DFT results

orthorhombic tridymite (O2Si) (C2221), [001]–[100] shear strain: +5.4%
functional: r²SCAN
E_strain: 3.844 meV atom⁻¹
τ_shear: 1.458 GPa

Fe2GaLa (P63/mmc), ↑↓↑↓ spin stacking of (11-20) planes
functional: HSE06
DOS near EF (about ±0.4 eV): 0.460 states/eV per atom
maximum spin magnetic moment on a single atom: 2.592 Bohr magnetons

CdMgSTe (Amm2)
functional: vdW-DF-cx
calculated Eg: 0.00 eV

Nb2MoO8 (Cmm2), at 2.5 GPa
functional: r²SCAN
cell length a: 3.763 Å
b-axis lattice constant: 20.54 Å
unit-cell parameter c: 3.925 Å
mass per unit volume: 4.488 g/cm3
⟨dNN⟩: 1.841 Å
minimum first-shell distance around Mo: 1.712 Å

Rb2PdPtO4 (P1)
functional: PBEsol
remark: doubtful: it relaxed to a cell whose proportions differ from the given one's by over 8%
volume per atom: 21.4 Å³ per atom

Co3MoW2 (Pmm2)
functional: r²SCAN
DOS near EF (about ±0.2 eV): 1.082 states/eV per atom

MgCdZn4O6 (P3)
functional: MACE-MPA-0 (machine-learned potential)
formation energy from the elements: -1.69 eV/atom

PSSb2Sc4 (P4/mmm)
functional: PBEsol
remark: without LO-TO splitting
highest-frequency Γ mode without LO–TO splitting: 297 cm⁻¹

Cs2RbTl3I6 (C2/m), -1.2% biaxial strain in the (001) plane
functional: r²SCAN
calculated minimum direct band gap: 3.519 eV

BaF6RbRh (F-43m)
functional: GW (G₀W₀@r2SCAN)
calculated minimum direct band gap: 6.158 eV

Al4NSb3 (Cm)
functional: r²SCAN
volume per atom: 25.1 Å³ per atom

α-CF4 (C2/c), at p = 2 GPa
functional: HSE06+BSE
lowest direct exciton binding energy: 3.377 eV
excitation energy of the lowest-lying bright excitonic state: 9.933 eV
refractive index at λ = 589 nm from the Bethe–Salpeter equation: 1.380

CuBiSeTe (R-3m)
functional: PET-OMat-S+D3(BJ) (machine-learned potential)
formation energy from the elements: -0.14 eV/atom

La2NiCu (Fm-3m)
functional: OFR2
calculated Eg: 0.00 eV

AuRhZr (I4mm)
functional: MACE-MPA-0 (machine-learned potential)
formation energy from the elements: -0.68 eV/atom

Ag5ClS2 (C2/m)
functional: rSCAN
calculated Eg: 1.18 eV